otherwise hydrogen-terminated Si(110) surface, band of the scissor of SiH2 bonded to C and Si (one mode per cell) at the reacting site after the step SiH3CH3(g) → SiH2CH3* + H* (at two bonded surface atoms (bare Si and bare Si)), computational cell 1.3 nm² in area
functional: rev-vdW-DF2
remark: not checked against measurements; the product may have lower forms
per-cell infrared absorption intensity for light polarized normal to the surface: 0.1 km/mol

β-Si3N4(0001) with 6.0 Cl and 6.0 NH per nm², band of the antisymmetric Si-N stretch of NH bonded to two Si (mixed with the bend of NH bonded to two Si; motion of the slab's own bonds; 9 modes per cell), 1.5 nm² cell
functional: DFT-PBEsol
remark: not checked against measurements
per-cell infrared absorption intensity for light polarized normal to the surface: 8.6 km/mol